r2SCAN meta-GGA gives C11b Cr2Al [I4/mmm] (+1.5% uniaxial strain along [001]) a DOS within ~0.2 eV of EF of 0.777 states/eV per atom, a mean Fermi velocity ⟨vF⟩ of 3.064 10⁵ m/s, an E_strained − E_unstrained of 2.055 meV atom⁻¹ and a σ (uniaxial, tension positive) of 3.545 GPa.
r2SCAN meta-GGA predicts that Ga₂HgZnBa [Imm2] has a DOS within ~0.2 eV of EF of 0.391 states/eV per atom, a G_VRH of 28.48 GPa, an E_Hill of 71.91 GPa, a Poisson's ratio from the Hill-averaged bulk and shear moduli of 0.263, a polycrystalline P-wave velocity of 3.403 km/s and a polycrystalline transverse sound velocity of 1.931 km/s.
vdW-DF3-opt1 predicts that Ba2TaO4 [I4/mmm] has a DOS within ~0.2 eV of EF of 0.296 states/eV per atom.
HSE06 hybrid DFT predicts that AlZnCoBa [R3m] has a DOS within ~0.2 eV of EF of 0.611 states/eV per atom.